First-principles data

gas-phase dissociative electron attachment e⁻ + Ni(OH)(iPr-amd) → Ni(OH) + iPr-amd⁻, iPr-amd: N,N'-diisopropylacetamidinato by PBE0-D3(BJ)//ωB97X-D3(BJ) (remark: not checked against measurements) => reaction threshold energy from thermochemistry at 0 K 1.98 eV